Simulation summary

HSE06 on r2SCAN geometries predicts that an O atom (bonded to 2 In and 1 Ga; 3.82 Å from the defect) at an O vacancy holding two H (charge +2; as one H on metal and a hydroxyl; the missing O was bonded to 3 In; nearest metals In at 2.0 Å, In at 2.1 Å, In at 2.3 Å, Zn at 3.1 Å and In at 3.2 Å) in amorphous InGaZnO4 (remark: such values missed their lab check; a learned potential made the glass) has a ¹⁷O quadrupole coupling constant (C_Q) of 5.49 MHz.